SnPt3S8 (space group #164) | DFT (LDA) (remark: doubtful: it includes the strain energy of another functional's geometry) | ΔH_mix relative to SnS2 (P-3m1) and PtS2 (P-3m1): -11.07 meV per atom